DFT results

bare (10-10) face of GaN, F atom (bonded to Ga of the surface; F-surface Ga 1.74 Å) of reacted NF3 (split into N2 (with N from the slab, on Ga) and 3 × F (on Ga)), adsorbed at a surface density of 1.01 × 10¹⁴ per cm²
functional: r2SCAN ΔSCF on r2SCAN+rVV10 geometries
remark: its lab check passed, but had no case like this; other products may be lower
E_B(F 1s) (adsorbate-free surface E_vac = 0, calibrated to one experimental line): 689.04 eV

aluminium nitride (AlN), Zn-on-Al substitution, charge +1, spin 1, about Cs symmetry, nucleus: N with 4 Al at 1.88 to 1.91 Å, 2.98 Å from the atom with the most spin, mean of 3 alike
functional: r2SCAN on HSE06 geometries
remark: in a test radical the isotropic part was over 25% off the all-electron value
isotropic ¹⁴N hfcc: 1.52 MHz
dipolar hyperfine coupling T of ¹⁴N (A∥ = A_iso + 2T): 1.42 MHz

amorphous Ga2O3, O atom (neighbours Ga at 1.86 Å (which has 4 O), Ga at 1.87 Å (4 O), Ga at 1.92 Å (4 O); 2.07 Å from the defect) at an O vacancy (charge +2; the missing O was bonded to 3 Ga; nearest metals Ga at 2.1 Å, Ga at 2.2 Å, Ga at 3.0 Å, Ga at 3.1 Å and Ga at 3.3 Å)
functional: r2SCAN meta-GGA
remark: not checked against measurements; a learned potential made the glass; without the cell's charged background, about 0.2 eV higher per unit of positive charge; with the core hole its sign may differ
initial-state O 1s binding energy relative to the average for oxygen in the defect-free film: 1.07 eV
initial-state O 1s core-level shift (CLS) from the same atom's binding energy in the pristine structure: 1.35 eV

second intermediate in the aqueous cleavage of the B-O bond of BF2-OSi(OH)3 (a cluster model of borosilicate glass) by OH⁻ with N(CH3)4⁺, 3 further explicit waters, etchant at 1 mol/L, its parts already together, associative path; at this point: adduct
functional: ωB97M-V/SMD//B3LYP-D4
WBI of the B–O bond to the leaving group: 0.46
partial charge on the central B from IAO population analysis: 0.96 e
IAO charge on the leaving O: -0.80 e

Os2Al3 [I4/mmm], isolated 1.32 nm thick (110) slab, number of atomic layers: 6, T: 300 K, transport axis: [1-1-1]
functional: RPBE on rescaled r2SCAN geometries
remark: not checked against measurements
ballistic electrical conductance per unit width with a rigid -0.2 eV shift of the Fermi level: 8.01 G₀/nm
ballistic electrical conductance per unit width with a rigid -0.1 eV shift of the Fermi level: 8.29 G₀/nm
ballistic electrical conductance per unit width with a rigid +0.1 eV shift of the Fermi level: 5.56 G₀/nm
ballistic electrical conductance per unit width with a rigid +0.2 eV shift of the Fermi level: 5.21 G₀/nm

MgO [Fm-3m], interstitial C, charge +4, no free-carrier scattering, 1e20 defects/cm³
functional: r2SCAN + T-matrix and Boltzmann transport
remark: this method missed its lab check on dopants that give free carriers; the defect's scattering is probably a little low
mean phonon-defect scattering rate τ⁻¹ at a frequency of 2 THz: 11 ns⁻¹
mean phonon-defect scattering rate τ⁻¹ at a frequency of 3 THz: 48 ns⁻¹
mean phonon-defect scattering rate τ⁻¹ at a frequency of 4 THz: 230 ns⁻¹
mean phonon-defect scattering rate τ⁻¹ at a frequency of 6 THz: 230 ns⁻¹
mean phonon-defect scattering rate τ⁻¹ at a frequency of 8 THz: 310 ns⁻¹
mean phonon-defect scattering rate τ⁻¹ at a frequency of 12 THz: 360 ns⁻¹

W at the Σ3 (112)[1-10] symmetric tilt grain boundary in fcc Cu, substituting for Cu, 3.19 solute atoms per nm²
functional: r2SCAN + Landauer transport
remark: this method missed its lab check on pure metals' clean boundaries; may not be converged
ΔRA relative to the clean boundary: 1.02 fΩ m²
RA product: 1.13 fΩ m²
average electron reflection coefficient: 56.0 %
ballistic Landauer conductance per unit area: 0.4965 ×10¹⁵ S/m²

SiH3SiH2 adsorption on the Ru/Si-terminated CsCl-type RuSi(110) surface bearing 14.4 F per nm², 0.97 nm² of surface per periodic cell
functional: rev-vdW-DF2
remark: the surface itself rearranges; the layer rearranges into a lower form than its reference; an adsorbed state may be short-lived; the search may have missed a lower arrangement of the layer; may include a further rebuilding of the surface; the layer is metastable
d(Si_ads–Ru_surf), shortest: 2.44 Å
shortest Si-Si bond length at the adsorbate/surface interface: 2.89 Å
d(H_ads–Ru_surf), shortest: 1.66 Å
length of the longest Si-H bond within the adsorbed species: 1.82 Å
adsorbate Si–Si bond length: 2.37 Å

α-cristobalite SiO2 (101) with silanol number α_OH = 4.9 nm⁻² (single silanols), C atom (in C3H8O2V; bonded to H, O and 2 C) of the adsorbed product of the step O-VO(OiPr)2* → O-VHO(OiPr)* + Me2C=O (earlier: VO(OiPr)3 binds at O-H and loses OiPr as iPrOH), adsorbed at a surface density of 0.61 × 10¹⁴ per cm²
functional: PBEsol ΔSCF on r2SCAN+rVV10 geometries
remark: its lab check passed, but had no case like this; the product may have lower forms
E_B(C 1s) (adsorbate-free surface E_vac = 0, calibrated to one experimental line): 292.19 eV

Ge(100)-(2×1):Cl (one Cl per dimer atom) with 0.8 O per nm² adsorbed, simulation cell with a 1.28 nm² cross-section parallel to the surface
functional: rev-vdW-DF2//r2SCAN+rVV10
remark: a rebuilt layer, which a real surface needn't reach; r2SCAN+rVV10 missed its lab check on level shifts
surface-modification-induced change in vacuum level relative to the electrostatic potential at the slab center: 0.06 eV

o-hafnium(IV) oxide [Pca2_1], W-on-Hf substitution, charge -2, spin 1, about C1 symmetry, nucleus: Hf with 7 O at 2.05 to 2.24 Å, 3.39 Å from the atom with the most spin
functional: DD-PBE0 on HSE06 geometries
remark: hardly checked against measurements for such a metal; this charge is never the stable one; the electron may be partly the host's own; the isotropic part lacks core polarization
isotropic hyperfine coupling constant of ¹⁷⁷Hf: 14.0 MHz
¹⁷⁷Hf anisotropic hyperfine parameter b (A∥ = a + 2b): -0.36 MHz

bare β-Si3N4 (0001) surface, C atom (bonded to H and 2 C) of intact adsorbed RuCp2, adsorbed at a surface density of 0.67 × 10¹⁴ per cm²
functional: HSE06 ΔSCF on r2SCAN+rVV10 geometries
remark: not checked against measurements; the surface is metastable, as it has a lower form; partly dissociated, with a bond stretched by over 18%; less sure, as electrons probably drifted into a level that the hole pulls down
core-level C 1s binding-energy shift (relative to C bonded to H, 2 C and Ru in gaseous RuCp2): -0.01 eV

Ir in place of one Si atom in the top plane of the Si/Ti-terminated TiSi(210) surface, axes b < c < a
functional: BEEF-vdW on rescaled rev-vdW-DF2 geometries
remark: the same calculation in rev-vdW-DF2 missed its lab check on pure metals
Ir_Si defect formation energy with chemical potentials from solid Ir and solid Si: 0.94 eV
energy of segregation from the corresponding site 5.0 Å deep to this site (negative if favorable): 0.09 eV

indium monophosphide (InP) [F-43m], ordered alloy with bismuth at a site fraction x = 1/8 on the phosphorus sublattice, modeled as electrically neutral In8P7Bi in a F-43m cell
functional: DFT (PBEsol)
lattice constant a_avg expressed for the parent unit cell: 5.983 Å

H2* → 2 H* on the (111) facet of Al3Sc, Al/Sc-terminated and precovered with 8.6 Cl per nm², 1.16 nm² of surface per periodic cell
functional: rev-vdW-DF2
transition-state H–H bond length for the bond being broken: 1.15 Å
ν_imag of the transition state (magnitude, slab frozen): 1203 1/cm
net Bader charge on the adsorbate in the activated complex: -0.72 e
ΔZPE‡ (forward): -0.02 eV

amorphous gallium zinc oxide with an atomic Ga:Zn ratio of 1:5, Ga atom (bonded to 5 O; to 4 O without the defect; 3.47 Å from the defect) at an O vacancy holding two H (charge +2; as one H on metal and a hydroxyl; the missing O was bonded to 1 Ga and 3 Zn; nearest metals Ga at 1.8 Å, Zn at 1.9 Å, Zn at 2.5 Å, Ga at 3.2 Å and Zn at 3.2 Å)
functional: LAK on r2SCAN geometries
remark: such values missed their lab check; a learned potential made the glass
NQCC C_Q for Ga-71: 9.3 MHz